Simulation summary

r2SCAN+rVV10 run on BiIn3S6 [P21/m] finished: volumetric mass density = 5.60 g/cm^3, crystal binding energy relative to isolated atoms = 3.55 eV per atom
r2SCAN run on Ba₈ScRh₇F₄₀ [P1̄, no. 2] finished: volumetric mass density = 5.44 g/cm^3, decomposition energy (negative if stable) = 70 meV atom⁻¹, crystal binding energy relative to isolated atoms = 4.68 eV per atom